LiBS2 (I-42d); r2SCAN; density: 2.30 g/cm³; cohesive energy: 4.34 eV/atom
KMgCl3 (Pnma); HSE06; calculated band gap: 6.27 eV